At the r2SCAN+rVV10 level, tetrahydrofuran adsorbed on α-cristobalite SiO2(101) with 4.9 single silanols per nm² (associative (non-dissociative) adsorption at 0.61 nm⁻²) shows a shortest hydrogen bond donated by surface O-H groups, H···O distance of 1.57 angstrom and a largest adsorption-induced change in C-O bond length of 0.021 angstrom.
At the r2SCAN+rVV10 level, Me2S adsorbed on hydroxylated α-Al2O3(0001), with 15.3 bridging OH per nm² (associative (non-dissociative) adsorption at 0.73 nm⁻²) shows a closest H···S hydrogen-bonding contact, surface O-H as donor of 2.50 angstrom.